Calculated properties

We ran r2SCAN+U on quadruple perovskite LaCu$_3$Mn$_4$O$_{12}$ and found that its plasma frequency is 2.03 eV, its rms Fermi velocity is 3.38 ×10⁵ m/s, its resistivity times mean free path is 42.8 ×10⁻¹⁶ Ω m² and its spin polarisation of current is 100 %. We ran r²SCAN on Au1 Nb2 W1 [No. 65] and found that its plasma frequency is 5.68 eV, its rms Fermi velocity is 5.96 ×10⁵ m/s, its resistivity times mean free path is 9.86 ×10⁻¹⁶ Ω m², its lowest plasma frequency is 4.48 eV, its highest plasma frequency is 6.35 eV and its resistivity times mean free path along best axis is 8.21 ×10⁻¹⁶ Ω m². When Al6 Ca1 Cu1 [No. 123] is calculated with r²SCAN, the plasma frequency is 4.46 eV, the rms Fermi velocity is 8.90 ×10⁵ m/s, the resistivity times mean free path is 23.2 ×10⁻¹⁶ Ω m², the lowest plasma frequency is 3.76 eV, the highest plasma frequency is 4.77 eV and the resistivity times mean free path along best axis is 21.1 ×10⁻¹⁶ Ω m². When Fe2Al [I4/mmm] is calculated with r²SCAN, the plasma frequency is 6.33 eV, the rms Fermi velocity is 6.92 ×10⁵ m/s, the resistivity times mean free path is 9.88 ×10⁻¹⁶ Ω m², the lowest plasma frequency is 6.07 eV, the highest plasma frequency is 6.81 eV and the resistivity times mean free path along best axis is 8.43 ×10⁻¹⁶ Ω m². We ran r²SCAN on PdAl [R-3] and found that its plasma frequency is 3.00 eV, its rms Fermi velocity is 5.03 ×10⁵ m/s, its resistivity times mean free path is 29.8 ×10⁻¹⁶ Ω m², its lowest plasma frequency is 2.57 eV, its highest plasma frequency is 3.71 eV and its resistivity times mean free path along best axis is 19.7 ×10⁻¹⁶ Ω m². We ran r²SCAN on Ge1 Ni2 Zr1 [No. 63] and found that its plasma frequency is 3.85 eV, its rms Fermi velocity is 3.56 ×10⁵ m/s, its resistivity times mean free path is 12.6 ×10⁻¹⁶ Ω m², its lowest plasma frequency is 2.70 eV, its highest plasma frequency is 4.60 eV and its resistivity times mean free path along best axis is 9.65 ×10⁻¹⁶ Ω m². We ran r²SCAN on Pd1 Sn2 Y2 [No. 12] and found that its plasma frequency is 2.59 eV, its rms Fermi velocity is 3.32 ×10⁵ m/s, its resistivity times mean free path is 27.7 ×10⁻¹⁶ Ω m², its lowest plasma frequency is 2.23 eV, its highest plasma frequency is 2.83 eV and its resistivity times mean free path along best axis is 22.4 ×10⁻¹⁶ Ω m². We ran r²SCAN on Ag1 Ga4 [No. 74] and found that its plasma frequency is 8.04 eV, its rms Fermi velocity is 11.1 ×10⁵ m/s, its resistivity times mean free path is 8.95 ×10⁻¹⁶ Ω m², its lowest plasma frequency is 7.35 eV, its highest plasma frequency is 8.77 eV and its resistivity times mean free path along best axis is 8.07 ×10⁻¹⁶ Ω m². We ran r²SCAN on Yb2FeS4 [Fd-3m] and found that its plasma frequency is 0.28 eV, its rms Fermi velocity is 0.29 ×10⁵ m/s, its resistivity times mean free path is 249 ×10⁻¹⁶ Ω m² and its spin polarisation of current is -100 %. We ran r²SCAN on Cu3 Ga4 Ru1 Y2 [No. 115] and found that its plasma frequency is 4.04 eV, its rms Fermi velocity is 5.28 ×10⁵ m/s, its resistivity times mean free path is 17.0 ×10⁻¹⁶ Ω m², its lowest plasma frequency is 2.22 eV, its highest plasma frequency is 4.69 eV and its resistivity times mean free path along best axis is 12.8 ×10⁻¹⁶ Ω m². When Fe3 Si4 Ti2 [No. 64] is calculated with r²SCAN, the plasma frequency is 2.47 eV, the rms Fermi velocity is 2.58 ×10⁵ m/s, the resistivity times mean free path is 22.7 ×10⁻¹⁶ Ω m², the lowest plasma frequency is 1.69 eV, the highest plasma frequency is 2.90 eV and the resistivity times mean free path along best axis is 17.2 ×10⁻¹⁶ Ω m². We ran r²SCAN on YMg11In [C2/m] and found that its plasma frequency is 4.32 eV, its rms Fermi velocity is 7.04 ×10⁵ m/s, its resistivity times mean free path is 19.9 ×10⁻¹⁶ Ω m², its lowest plasma frequency is 3.78 eV, its highest plasma frequency is 5.20 eV and its resistivity times mean free path along best axis is 14.4 ×10⁻¹⁶ Ω m².